DFT results

At the PBEsol level, the (110) surface of NiAu2Zn [P4mm] (8.1 Å film) shows a work function of 4.97 eV.

According to HSE06, the (110) surface plane of ScHfRhZn [No. 99] (d_slab = 4.6 Å) has a work function of 3.85 eV.

At the HSEsol level, the (110) surface of MnCo3Ga4 [P4/mmm] (3.9 Å film) (remark: doubtful) shows a work function of 4.26 eV.

At the HSE06 level, the (100) surface of ZrNbGa [P4/nmm] (3.8 Å film) shows a work function of 3.68 eV.

According to WC, the (010) surface of HfZr2Rh2NiAl3 [Amm2] (18.2 Å film) has a work function of 3.45 eV.

According to PBEsol, the (110) surface plane of Ta4W3Mo4 [No. 12] (d_slab = 4.4 Å) has a work function of 4.51 eV.

According to PBEsol, the (100) surface of CaCuPtGe2 [I-4m2] (6.3 Å film) has a work function of 4.01 eV.

According to HSE06, the (11-20) surface of NiBiTe [P3m1] (16.0 Å film) has a work function of 4.68 eV.

At the rev-vdW-DF2 level, the (100) surface plane of Pt5Al [No. 12] (d_slab = 22.9 Å) shows a work function of 5.69 eV.

At the r2SCAN level, the (100) surface plane of Hf2Co2Au [No. 127] (d_slab = 10.4 Å) shows a work function of 3.84 eV.

According to r2SCAN, the (10-11) surface plane of Hf5N4 [No. 166] (d_slab = 5.5 Å) has a work function of 3.86 eV.

At the r2SCAN level, the (0001) surface plane of Mg2CoSn [No. 194] (d_slab = 8.6 Å) (remark: doubtful) shows a work function of 2.99 eV.